Calculated properties

(10-10) slab in vacuum with 6 cation layers cleaved from bulk wurtzite AlN (space group P6_3mc), 3x2 cell, bare film, Lu-doped at 1 Al sites, cell area 92 Å², dopants at the surface cation sites by r2SCAN+rVV10 (remark: not checked against measurements) -> average effective coordination number of Lu 3.0, mean lutetium bond length ⟨d⟩ 2.098 Å, mean QTAIM charge of Lu 1.88 e, mean Δ(bond vector) far from dopants 0.00 Å
a free-standing (001) film of 6 cation layers cut from monoclinic (P21/c) Hf0.5Zr0.5O2, Hf and Zr in alternate planes, 2×1 cell, bare, doped with 2 Lu for Hf and 1 O vacancy per 53 Å² cell, dopants in the middle layers by r2SCAN+rVV10 (remark: not checked against measurements) -> average effective coordination number of Lu 6.2, mean lutetium bond length ⟨d⟩ 2.196 Å, mean QTAIM charge of Lu 2.11 e, Lu–Lu NN distance 3.46 Å, minimum distance between Lu and the oxygen vacancy 2.11 Å, mean Δ(bond vector) far from dopants 0.14 Å